Computed values

We ran r²SCAN on interstitial F in MgZnO2 (space group Pmc21) (an ordered alloy) (remark: the guest may have taken a host atom's site) and found that its Bader charge of the F atom (defect charge +1) is -0.88 e.
When the point defect F_Se in paraguanajuatite (Bi2Se3) (6c site, 3-fold coordinated by bismuth, average site–Bi distance 2.85 Å) is calculated with r²SCAN+rVV10, the Bader charge of the F atom (defect charge +1) is -0.79 e.
We ran r²SCAN on the point defect F_i in macedonite (PbTiO3) (remark: the guest may have taken a host atom's site; this charge state isn't settled) and found that its Bader charge of the F atom (defect charge +3) is -0.76 e.